crystal, space group, theory, remark, Pugh's ratio B/G, longitudinal sound velocity vL [km s⁻¹], vt [km s⁻¹], average sound speed v_avg [km s⁻¹], Debye temperature θD [K], κ_min [W m⁻¹ K⁻¹]
Ti2SbSe2, R-3m, r2SCAN+rVV10, "metallic, and in good metals electrons carry most of the heat", 1.96, 3.55, 1.95, 2.18, 230, 0.52
Bi3FeO7, P21, r2SCAN+U, -, 2.01, 4.44, 2.43, 2.71, 335, 0.89
Y3NiGa3Ge2, P-62m, r2SCAN, "metallic, and in good metals electrons carry most of the heat", 1.79, 4.87, 2.75, 3.06, 340, 0.80
CsGe, I41/acd, r2SCAN, -, 1.85, 2.42, 1.36, 1.51, 133, 0.25
VNi4Pd, F-43m, r2SCAN, "metallic, and in good metals electrons carry most of the heat", 1.97, 6.19, 3.41, 3.80, 499, 1.4
SrMnSeO6, P312, r2SCAN+U, -, 2.01, 6.49, 3.55, 3.96, 508, 1.4
TmFe6Sn6, P6/mmm, r2SCAN, "metallic, and in good metals electrons carry most of the heat", 1.61, 4.64, 2.70, 3.00, 344, 0.83
V4GaAl4, I4/mmm, r2SCAN, "metallic, and in good metals electrons carry most of the heat", 1.37, 6.73, 4.09, 4.52, 549, 1.4
titanite-type NaTiO(PO4), -, r2SCAN, -, 1.67, 7.24, 4.18, 4.64, 616, 1.7
C8H16N6S2, C2/c, r2SCAN+rVV10, -, 1.54, 3.66, 2.16, 2.39, 341, 1.0
Cu3ZnAl2, Imma, r2SCAN, "metallic, and in good metals electrons carry most of the heat", 2.54, 5.58, 2.83, 3.18, 405, 1.1
Hf2Au2In, P42/mnm, r2SCAN, "metallic, and in good metals electrons carry most of the heat", 2.31, 3.99, 2.09, 2.34, 257, 0.62
V5Si, Cmmm, r2SCAN, "metallic, and in good metals electrons carry most of the heat", 2.63, 7.11, 3.57, 4.01, 507, 1.4
Cs2KAgF6, Fm-3m, r2SCAN, -, 2.10, 3.68, 1.98, 2.22, 245, 0.59
CuMnHfS4, Imma, r2SCAN, -, 2.41, 4.89, 2.53, 2.83, 315, 0.78
Sc6SnGe2Te3, C2/m, r2SCAN, "metallic, and in good metals electrons carry most of the heat", 1.66, 4.84, 2.80, 3.11, 320, 0.69